First-principles data

Q: What does r2SCAN give for AuNbPd in #62?
A: The ε$_{1}$ at 633 nm is -3.3 and the dielectric loss factor ε″ at 633 nm wavelength is 24.

Task: estimate the r2SCAN result for Hf3CBi in Cmcm.
Answer: ε$_{1}$ at 633 nm 2.2 and dielectric loss factor ε″ at 633 nm wavelength 17

Task: estimate the r2SCAN result for Hf$_{2}$N$_{3}$Nb in #12.
Answer: ε$_{1}$ at 633 nm -19 and dielectric loss factor ε″ at 633 nm wavelength 12

Task: estimate the r2SCAN result for InRh$_{8}$Sb$_{2}$ in #71.
Answer: ε$_{1}$ at 633 nm -11 and dielectric loss factor ε″ at 633 nm wavelength 27

Q: What does r2SCAN give for N$_{2}$PtRhSr$_{2}$ in #47?
A: The ε$_{1}$ at 633 nm is -0.32 and the dielectric loss factor ε″ at 633 nm wavelength is 3.9.

Task: estimate the r2SCAN result for CaNaP$_{2}$Pt$_{2}$ in #26.
Answer: ε$_{1}$ at 633 nm 10 and dielectric loss factor ε″ at 633 nm wavelength 21

Q: What does r2SCAN give for CrRu$_{4}$V$_{3}$ in #47?
A: The ε$_{1}$ at 633 nm is 8.2 and the dielectric loss factor ε″ at 633 nm wavelength is 37.

Q: What does r2SCAN give for CaPt4Si12 in Im-3?
A: The ε$_{1}$ at 633 nm is -3.6 and the dielectric loss factor ε″ at 633 nm wavelength is 9.9.

Q: What does r2SCAN give for AgCScY$_{2}$ in #123?
A: The ε$_{1}$ at 633 nm is 3.0 and the dielectric loss factor ε″ at 633 nm wavelength is 11.

Q: What does r2SCAN give for IrNb$_{6}$Ta in #200?
A: The ε$_{1}$ at 633 nm is -3.0 and the dielectric loss factor ε″ at 633 nm wavelength is 37.

Q: What does r2SCAN+rVV10 give for AsBiGa$_{2}$ in #160?
A: The ε$_{1}$ at 633 nm is 12 and the dielectric loss factor ε″ at 633 nm wavelength is 13.

Task: estimate the r2SCAN result for Ga$_{15}$In$_{2}$Zn$_{2}$ in #166.
Answer: ε$_{1}$ at 633 nm -39 and dielectric loss factor ε″ at 633 nm wavelength 30

Task: estimate the r2SCAN result for Ca$_{2}$Cu$_{4}$Ga$_{3}$In in #115.
Answer: ε$_{1}$ at 633 nm -13 and dielectric loss factor ε″ at 633 nm wavelength 16

Q: What does r2SCAN give for BiMgTeO6 in P-31c?
A: The ε$_{1}$ at 633 nm is 3.8 and the dielectric loss factor ε″ at 633 nm wavelength is 1.8.

Task: estimate the r2SCAN result for LaRhZn3 in P21/m.
Answer: ε$_{1}$ at 633 nm -1.2 and dielectric loss factor ε″ at 633 nm wavelength 22

Q: What does r2SCAN give for Sc2HfPt3Ge3 in Amm2?
A: The ε$_{1}$ at 633 nm is 6.9 and the dielectric loss factor ε″ at 633 nm wavelength is 16.

Task: estimate the r2SCAN result for Cu6Zn8Ge in R-3.
Answer: ε$_{1}$ at 633 nm -15 and dielectric loss factor ε″ at 633 nm wavelength 19

Task: estimate the r2SCAN+rVV10 result for In$_{2}$SnTe$_{2}$ in #12.
Answer: ε$_{1}$ at 633 nm 1.7 and dielectric loss factor ε″ at 633 nm wavelength 36

Task: estimate the r2SCAN result for Ca$_{2}$Ga$_{2}$Rh$_{5}$Sb in #127.
Answer: ε$_{1}$ at 633 nm -4.6 and dielectric loss factor ε″ at 633 nm wavelength 18

Q: What does r2SCAN+rVV10 give for Ba$_{2}$S$_{3}$Sb in #71?
A: The ε$_{1}$ at 633 nm is 2.8 and the dielectric loss factor ε″ at 633 nm wavelength is 2.9.

Q: What does r2SCAN give for GeMnTm in #62?
A: The ε$_{1}$ at 633 nm is 5.2 and the dielectric loss factor ε″ at 633 nm wavelength is 17.

Task: estimate the r2SCAN+rVV10 result for Ba$_{6}$O$_{2}$Sb$_{3}$ in #139.
Answer: ε$_{1}$ at 633 nm 7.2 and dielectric loss factor ε″ at 633 nm wavelength 1.6

Task: estimate the r2SCAN result for La2Pd5Cu2In in P4/mbm.
Answer: ε$_{1}$ at 633 nm -0.77 and dielectric loss factor ε″ at 633 nm wavelength 23

Task: estimate the r2SCAN result for Ba$_{2}$Mg$_{2}$Pd in #15.
Answer: ε$_{1}$ at 633 nm -5.7 and dielectric loss factor ε″ at 633 nm wavelength 13